DFT results

densified amorphous SiO2, one N2 molecule, at one cell's bottleneck, in a ring of 8 Si and 8 O atoms, centred 1.95 Å from the nearest atom of the undisturbed glass, closest contact N to O 2.39 Å by transition-state theory on r2SCAN+rVV10 (remark: not checked against measurements; the glass is a bond-switching model; uncertain by an order of magnitude or more; a real film may be far more permeable) => decadic logarithm of the gas permeability coefficient in mol·m⁻¹·s⁻¹·Pa⁻¹ for that cell at infinite dilution and 25 °C -37.8, decadic logarithm of the gas permeability coefficient in mol·m⁻¹·s⁻¹·Pa⁻¹ for that cell at infinite dilution and 200 °C -29.5, decadic logarithm of the gas permeability coefficient in mol·m⁻¹·s⁻¹·Pa⁻¹ for that cell at infinite dilution and 400 °C -25.2, decadic logarithm of the gas permeability coefficient in mol·m⁻¹·s⁻¹·Pa⁻¹ for that cell at infinite dilution and 900 °C -20.7